First-principles data

harmonic transition-state theory on RPBE//rev-vdW-DF2 run on loss of one N atom from adsorbed CH₂N to the Mo(110) surface, leaving CH₂* and N* finished: log10(k1/s⁻¹), forward step, T = 200 °C = 2.9, log10(k1/s⁻¹), forward step, T = 300 °C = 4.7, log10(k1/s⁻¹), forward step, T = 400 °C = 6.0, log10 of the site-normalized backward rate constant in s⁻¹ at unit coverages, 300 °C = -1.7
harmonic transition-state theory on optB88-vdW//rev-vdW-DF2 run on Ir(CH₂CHCH)(CO)₃* → Ir(CO)₃* + CH₂CHCH* on Ir(211) (remark: the same calculation in rev-vdW-DF2 missed its lab check on barriers; the barrier may be far too high, as the path may not begin at the reactant's lowest pose; only an estimate, as no saddle converged) finished: log10(k1/s⁻¹), forward step, T = 200 °C = 7.0, log10(k1/s⁻¹), forward step, T = 300 °C = 8.1, log10(k1/s⁻¹), forward step, T = 400 °C = 9.0, log10 of the site-normalized backward rate constant in s⁻¹ at unit coverages, 300 °C = -5.1
harmonic transition-state theory on RPBE//rev-vdW-DF2 run on the reaction Ru(dmbd)(CO)3* → Ru(CH3C(CH)C(CH2)CH3)(CO)3* + H* on Ru(0001) precovered with 3.8 NH per nm², 1.59 nm² cell, dmbd: 2,3-dimethylbutadiene (remark: DFT didn't follow the whole path; may be too fast, as any rise to the separated fragments isn't counted) finished: log10(k1/s⁻¹), forward step, T = 200 °C = 7.5, log10(k1/s⁻¹), forward step, T = 300 °C = 8.6, log10(k1/s⁻¹), forward step, T = 400 °C = 9.4, log10 of the reactive sticking coefficient at 300 °C, neglecting site blocking by the layer = -11.2
harmonic transition-state theory on optB88-vdW//rev-vdW-DF2 run on the reaction CH3C(CH)O* → CH3CO* + CH* on W(110) (remark: the same calculation in rev-vdW-DF2 missed its lab check on barriers) finished: log10(k1/s⁻¹), forward step, T = 200 °C = 7.8, log10(k1/s⁻¹), forward step, T = 300 °C = 8.7, log10(k1/s⁻¹), forward step, T = 400 °C = 9.4, log10 of the site-normalized backward rate constant in s⁻¹ at unit coverages, 300 °C = 0.7
harmonic transition-state theory on rev-vdW-DF2 run on reaction IrCp(CO)2* → Ir(cyclo[CCHCHCHCH])(CO)2* + H* on Si-terminated IrSi(011) (axes b < a < c) (remark: this method missed its lab check on barriers) finished: log10(k1/s⁻¹), forward step, T = 200 °C = 5.5, log10(k1/s⁻¹), forward step, T = 300 °C = 7.0, log10(k1/s⁻¹), forward step, T = 400 °C = 8.1, log10 of the site-normalized backward rate constant in s⁻¹ at unit coverages, 300 °C = 1.3, log10 of the reactive sticking coefficient at 300 °C = 0.0
harmonic transition-state theory on rev-vdW-DF2 run on CH₃CH₂C(O)CHCHCHCH* + O* → CH₃CHC(O)CHCHCHCH* + OH* step on the (111) surface of Rh (remark: this method missed its lab check on barriers; the barrier may be too low, as DFT didn't follow the whole path) finished: log10 of the forward rate coefficient in s⁻¹ per surface site at 200 °C, for unit coverages of the reactants = 4.4, log10 of the forward rate coefficient in s⁻¹ per surface site at 300 °C, for unit coverages of the reactants = 5.8, log10 of the forward rate coefficient in s⁻¹ per surface site at 400 °C, for unit coverages of the reactants = 6.8, log10 of the site-normalized backward rate constant in s⁻¹ at unit coverages, 300 °C = 4.3
harmonic transition-state theory on optB88-vdW//rev-vdW-DF2 run on MoOI* dissociation to MoO* + I* over the hexagonal MoSi₂(101̄1) surface with Si termination (remark: the same calculation in rev-vdW-DF2 missed its lab check on barriers) finished: log10(k1/s⁻¹), forward step, T = 200 °C = 3.2, log10(k1/s⁻¹), forward step, T = 300 °C = 4.8, log10(k1/s⁻¹), forward step, T = 400 °C = 5.9
harmonic transition-state theory on optB88-vdW//rev-vdW-DF2 run on SiI₂OC(CH₃)(CHC(CH₃)(O))* → acac* + SiI₂* on the Si-terminated (011) surface of MnP-type RhSi (b < a < c), acac: acetylacetonate (remark: the same calculation in rev-vdW-DF2 missed its lab check on barriers) finished: log10(k1/s⁻¹), forward step, T = 200 °C = 1.0, log10(k1/s⁻¹), forward step, T = 300 °C = 3.3, log10(k1/s⁻¹), forward step, T = 400 °C = 5.0, log10 of the site-normalized backward rate constant in s⁻¹ at unit coverages, 300 °C = 7.8
harmonic transition-state theory on optB88-vdW//rev-vdW-DF2 run on Al(C₂H₅)₂F* → Al(C₂H₅)₂* + F* on Al/Rh-terminated RhAl(110) (remark: the same calculation in rev-vdW-DF2 missed its lab check on barriers) finished: log10(k1/s⁻¹), forward step, T = 200 °C = 5.6, log10(k1/s⁻¹), forward step, T = 300 °C = 7.2, log10(k1/s⁻¹), forward step, T = 400 °C = 8.4, log10 of the site-normalized backward rate constant in s⁻¹ at unit coverages, 300 °C = 13.1, log10 of the reactive sticking coefficient at 300 °C = 0.0
harmonic transition-state theory on RPBE//rev-vdW-DF2 run on CH₃NH* → CH₃* + NH* on Cu(111) finished: log10(k1/s⁻¹), forward step, T = 200 °C = -5.1, log10(k1/s⁻¹), forward step, T = 300 °C = -1.9, log10(k1/s⁻¹), forward step, T = 400 °C = 0.3, log10 of the site-normalized backward rate constant in s⁻¹ at unit coverages, 300 °C = 3.0
harmonic transition-state theory on r²SCAN+rVV10//rev-vdW-DF2 run on reaction Al(CH3)(Cp)* → Al(CH3)* + (Cp)* on Al-terminated Al3Ta(110) (remark: the same calculation in rev-vdW-DF2 missed its lab check on barriers; the saddle has no imaginary mode on a rigid slab) finished: log10(k1/s⁻¹), forward step, T = 200 °C = 9.2, log10(k1/s⁻¹), forward step, T = 300 °C = 9.8, log10(k1/s⁻¹), forward step, T = 400 °C = 10.2, log10 of the site-normalized backward rate constant in s⁻¹ at unit coverages, 300 °C = 10.2
harmonic transition-state theory on optB88-vdW//rev-vdW-DF2 run on the reaction ScCp2Cl* + Al(CH3)3* → ScCp2* + Al(CH3)3Cl* on Al/Sc-terminated Al3Sc(111) (remark: the same calculation in rev-vdW-DF2 missed its lab check on barriers; a lower path, on which other bonds change too, may exist; only an estimate, as no saddle converged) finished: log10 of the forward rate coefficient in s⁻¹ per surface site at 200 °C, for unit coverages of the reactants = 6.9, log10 of the forward rate coefficient in s⁻¹ per surface site at 300 °C, for unit coverages of the reactants = 8.0, log10 of the forward rate coefficient in s⁻¹ per surface site at 400 °C, for unit coverages of the reactants = 8.7
harmonic transition-state theory on rev-vdW-DF2 run on reaction Ti(N(CH3)2)* + H* → Ti* + HN(CH3)2* on Si/Ti-terminated C54-TiSi2(131) (axes a < b < c) (remark: this method missed its lab check on barriers) finished: log10 of the forward rate coefficient in s⁻¹ per surface site at 200 °C, for unit coverages of the reactants = -1.0, log10 of the forward rate coefficient in s⁻¹ per surface site at 300 °C, for unit coverages of the reactants = 1.5, log10 of the forward rate coefficient in s⁻¹ per surface site at 400 °C, for unit coverages of the reactants = 3.2, log10 of the site-normalized backward rate constant in s⁻¹ at unit coverages, 300 °C = 6.4
harmonic transition-state theory on RPBE//rev-vdW-DF2 run on dissociation of adsorbed CH₃CH(CH₃)CH₃ into CH₃CH(CH₂)CH₃* and H* on Al-terminated θ-CuAl₂(001) (remark: the reactant is unbound in this method, so this means little) finished: log10(k1/s⁻¹), forward step, T = 200 °C = -3.9, log10(k1/s⁻¹), forward step, T = 300 °C = -1.1, log10(k1/s⁻¹), forward step, T = 400 °C = 0.9
harmonic transition-state theory on optB88-vdW//rev-vdW-DF2 run on CH₃C(O)CHC(CH₂)O* → CH₃CCHC(CH₂)O* + O* on Al/Co-terminated CoAl(110) (remark: the same calculation in rev-vdW-DF2 missed its lab check on barriers; the program warned about an electronic state) finished: log10(k1/s⁻¹), forward step, T = 200 °C = 6.2, log10(k1/s⁻¹), forward step, T = 300 °C = 7.4, log10(k1/s⁻¹), forward step, T = 400 °C = 8.3, log10 of the site-normalized backward rate constant in s⁻¹ at unit coverages, 300 °C = 3.6
harmonic transition-state theory on RPBE//rev-vdW-DF2 run on the reaction CH3N(CH3)CHC(CH2)O* → CH3N(CH2)CHC(CH2)O* + H* on Ni-terminated δ-Ni2Si(100) (axes b < a < c) finished: log10(k1/s⁻¹), forward step, T = 200 °C = 2.6, log10(k1/s⁻¹), forward step, T = 300 °C = 4.4, log10(k1/s⁻¹), forward step, T = 400 °C = 5.8, log10 of the site-normalized backward rate constant in s⁻¹ at unit coverages, 300 °C = 7.2
harmonic transition-state theory on RPBE//rev-vdW-DF2 run on the reaction CH3CHCH2* → CH3CHCH* + H* on N/Ti-terminated TiN(100) (remark: the reactant is unbound in this method, so this means little) finished: log10(k1/s⁻¹), forward step, T = 200 °C = 0.2, log10(k1/s⁻¹), forward step, T = 300 °C = 2.4, log10(k1/s⁻¹), forward step, T = 400 °C = 4.0
harmonic transition-state theory on optB88-vdW//rev-vdW-DF2 run on the reaction MoO(NH)(OH)* → MoO2(NH)* + H* on Mo/N-terminated β-Mo2N(001) (remark: the same calculation in rev-vdW-DF2 missed its lab check on barriers; the program warned about an electronic state) finished: log10(k1/s⁻¹), forward step, T = 200 °C = 5.9, log10(k1/s⁻¹), forward step, T = 300 °C = 7.2, log10(k1/s⁻¹), forward step, T = 400 °C = 8.1, log10 of the site-normalized backward rate constant in s⁻¹ at unit coverages, 300 °C = 1.2
harmonic transition-state theory on RPBE//rev-vdW-DF2 run on the reaction WCl6* + H* → WCl5* + HCl* on Si-terminated tetragonal WSi2(112) (remark: only an estimate, as no saddle converged) finished: log10 of the forward rate coefficient in s⁻¹ per surface site at 200 °C, for unit coverages of the reactants = -0.1, log10 of the forward rate coefficient in s⁻¹ per surface site at 300 °C, for unit coverages of the reactants = 2.1, log10 of the forward rate coefficient in s⁻¹ per surface site at 400 °C, for unit coverages of the reactants = 3.7, log10 of the site-normalized backward rate constant in s⁻¹ at unit coverages, 300 °C = 7.8
harmonic transition-state theory on r²SCAN+rVV10//rev-vdW-DF2 run on bond cleavage in adsorbed SiIN(C(CH₃)(NCH(CH₃)₂))(CH(CH₃)₂) yielding the adsorbates iPr-amd and SiI on silicon-terminated CoSi₂(111), iPr-amd: N,N'-diisopropylacetamidinate (remark: the same calculation in rev-vdW-DF2 missed its lab check on barriers) finished: log10(k1/s⁻¹), forward step, T = 200 °C = -1.8, log10(k1/s⁻¹), forward step, T = 300 °C = 0.7, log10(k1/s⁻¹), forward step, T = 400 °C = 2.5, log10 of the site-normalized backward rate constant in s⁻¹ at unit coverages, 300 °C = -1.8
harmonic transition-state theory on r²SCAN+rVV10//rev-vdW-DF2 run on H loss from cyclo[CCH₂CH₂CHCHCHCH₂CH]* to the surface, giving cyclo[CCCH₂CH₂CHCHCHCH₂]* + H*, on Al/Ir-terminated IrAl(110) (remark: the same calculation in rev-vdW-DF2 missed its lab check on barriers) finished: log10(k1/s⁻¹), forward step, T = 200 °C = 13.0, log10(k1/s⁻¹), forward step, T = 300 °C = 13.1, log10(k1/s⁻¹), forward step, T = 400 °C = 13.1, log10 of the site-normalized backward rate constant in s⁻¹ at unit coverages, 300 °C = 6.2
harmonic transition-state theory on optB88-vdW//rev-vdW-DF2 run on AlH₂(N(CH₃)₂)* → AlH(N(CH₃)₂)* + H* on Al/Ni-terminated NiAl(110) (remark: the same calculation in rev-vdW-DF2 missed its lab check on barriers) finished: log10(k1/s⁻¹), forward step, T = 200 °C = 12.1, log10(k1/s⁻¹), forward step, T = 300 °C = 12.4, log10(k1/s⁻¹), forward step, T = 400 °C = 12.6, log10 of the site-normalized backward rate constant in s⁻¹ at unit coverages, 300 °C = 11.8, log10 of the reactive sticking coefficient at 300 °C = 0.0
harmonic transition-state theory on optB88-vdW//rev-vdW-DF2 run on reaction Hacac* → acac* + H* on Ni/Si-terminated NiSi(111), Hacac: acetylacetone (enol), acac: acetylacetonate (remark: the same calculation in rev-vdW-DF2 missed its lab check on barriers) finished: log10(k1/s⁻¹), forward step, T = 200 °C = 12.1, log10(k1/s⁻¹), forward step, T = 300 °C = 12.4, log10(k1/s⁻¹), forward step, T = 400 °C = 12.6, log10 of the site-normalized backward rate constant in s⁻¹ at unit coverages, 300 °C = 0.8, log10 of the reactive sticking coefficient at 300 °C = 0.0
harmonic transition-state theory on r²SCAN+rVV10//rev-vdW-DF2 run on the reaction SiF4* → SiF3* + F* on Si/Ti-terminated Ti5Si3(0001) (remark: the same calculation in rev-vdW-DF2 missed its lab check on barriers; run without spin, with rev-vdW-DF2's change with spin added; the program warned about an electronic state; the barrier may be too low, as DFT didn't follow the whole path) finished: log10(k1/s⁻¹), forward step, T = 200 °C = 11.2, log10(k1/s⁻¹), forward step, T = 300 °C = 11.5, log10(k1/s⁻¹), forward step, T = 400 °C = 11.8, log10 of the site-normalized backward rate constant in s⁻¹ at unit coverages, 300 °C = -1.7, log10 of the reactive sticking coefficient at 300 °C = 0.0